Simulation summary

| Compound | Symmetry | Functional | Remark | ΔH_mix relative to La2Ni2O5 (C2/c) and La2Co2O5 (C2/c) [meV atom⁻¹] |
|---|---|---|---|---|
| triclinic La2CoNiO5 | P-1 | HSE | doubtful: the cells may be in different spin or electronic states, so their differences needn't come from the stated change | -2.046 |